Computed values

Formula & Symmetry & Case & Theory & Remark & Result & experiment \\
\hline
triclinic Ag2HgSiSeTe3 & P1, No. 1 & - & DFT (r2SCAN) & - & calculated density 6.148 g/cm^3; mean NN distance 2.541 angstrom; lattice constant a 7.098 angstrom; lattice parameter b 7.312 angstrom; cell parameter along the c axis 9.586 angstrom & - \\
tetragonal ordered Cd0.6Zn0.4Se & I-4m2, No. 119 & - & DFT-PBEsol & - & calculated density 5.558 g/cm^3; mean NN distance 2.528 angstrom; lattice constant a 4.158 angstrom; cell parameter along the c axis 29.82 angstrom; ⟨dNN⟩ (Se site, 4-fold coordination) 2.561 angstrom & - \\
Hf4WSe5Te5 & P3m1 & - & r2SCAN+rVV10 & - & calculated density 7.937 g/cm^3; mean NN distance 2.710 angstrom; lattice constant a 3.785 angstrom; cell parameter along the c axis 32.55 angstrom; ⟨dNN⟩ (W site, 6-fold coordination) 2.689 angstrom & - \\
monoclinic ZrTi2SnS8 & P2, No. 3 & - & r2SCAN+D3(BJ) & - & calculated density 3.687 g/cm^3; mean NN distance 2.455 angstrom; lattice constant a 5.803 angstrom; lattice parameter b 7.127 angstrom; cell parameter along the c axis 6.122 angstrom; angle β between the conventional lattice vectors a and c 90.36 degrees & - \\
monoclinic Zr2VCo2Cu & P21/m, No. 11 & - & DFT (r2SCAN) & - & calculated density 7.903 g/cm^3; mean NN distance 2.530 angstrom; lattice constant a 4.830 angstrom; lattice parameter b 5.086 angstrom; cell parameter along the c axis 7.103 angstrom; angle β between the conventional lattice vectors a and c 92.63 degrees & - \\
tetragonal Cr4CN & I-4m2, No. 119 & - & DFT (r2SCAN) & - & calculated density 6.733 g/cm^3; mean NN distance 1.905 angstrom; lattice constant a 3.928 angstrom; cell parameter along the c axis 7.479 angstrom; ⟨dNN⟩ (Cr site, 3-fold coordination) 1.945 angstrom & - \\
A-type Lu2O3 & P-3m1 & - & DFT-PBEsol & - & calculated density 10.51 g/cm^3; mean NN distance 2.215 angstrom; lattice constant a 3.563 angstrom; cell parameter along the c axis 5.718 angstrom; ⟨dNN⟩ (Lu site, 7-fold coordination) 2.315 angstrom & Lu2O3 (bcc, Ia-3): density = 9.42 g/cm³ \\
tetragonal Y3PdCd2 & P4/mmm, No. 123 & - & DFT (r2SCAN) & - & calculated density 6.776 g/cm^3; mean NN distance 3.131 angstrom; lattice constant a 3.629 angstrom; cell parameter along the c axis 11.12 angstrom; ⟨dNN⟩ (Cd site, 14-fold coordination) 3.410 angstrom & - \\
monoclinic SnTa2Se4 & C2/m, No. 12 & - & DFT-PBEsol & - & calculated density 8.448 g/cm^3; mean NN distance 2.664 angstrom; lattice constant a 15.40 angstrom; lattice parameter b 3.454 angstrom; cell parameter along the c axis 6.209 angstrom; angle β between the conventional lattice vectors a and c 108.6 degrees & - \\
Ge3Si4C3 & Cm & at 12 GPa & DFT (r2SCAN) & - & calculated density 4.685 g/cm^3; mean NN distance 1.970 angstrom; relative change in volume ΔV/V0 -9.118 % & - \\
cubic Pt3Mg7 & Im-3m, No. 229 & - & DFT (r2SCAN) & - & calculated density 6.394 g/cm^3; mean NN distance 2.690 angstrom; lattice constant a 9.223 angstrom; first-shell ⟨d⟩ at the Mg site 2.784 angstrom & - \\
cubic AsTe & Fm-3m, No. 225 & uniaxial strain ε = -1% along [001] & DFT (r2SCAN) & - & calculated density 6.581 g/cm^3; mean NN distance 2.922 angstrom; minimum first-shell distance around As 2.922 angstrom; longest As bond length in the first coordination shell 2.957 angstrom; mean lateral strain ε_lat 0.175 % & - \\
triclinic Cu2HgGeSe2Te2 & P1, No. 1 & - & DFT (r2SCAN) & - & calculated density 6.514 g/cm^3; mean NN distance 2.489 angstrom; lattice constant a 7.137 angstrom; lattice parameter b 7.166 angstrom; cell parameter along the c axis 8.497 angstrom & - \\
CsErO2 & R-3m & - & DFT-PBEsol & - & calculated density 7.773 g/cm^3; mean NN distance 2.480 angstrom; lattice constant a 3.487 angstrom; cell parameter along the c axis 20.22 angstrom; ⟨dNN⟩ (O site, 3-fold coordination) 2.297 angstrom & - \\
hexagonal Mn2Ir3Ge & P63/mmc, No. 194 & - & DFT (r2SCAN) & not the ground state & calculated density 13.56 g/cm^3; mean NN distance 2.555 angstrom; lattice constant a 5.351 angstrom; cell parameter along the c axis 7.497 angstrom; ⟨dNN⟩ (Ir site, 12-fold coordination) 2.773 angstrom & - \\
trigonal Sn3S4Te2 & P3m1, No. 156 & - & r2SCAN+D3(BJ) & - & calculated density 5.322 g/cm^3; mean NN distance 2.761 angstrom; lattice constant a 3.619 angstrom; cell parameter along the c axis 20.34 angstrom; ⟨dNN⟩ (Sn site, 6-fold coordination) 2.762 angstrom & - \\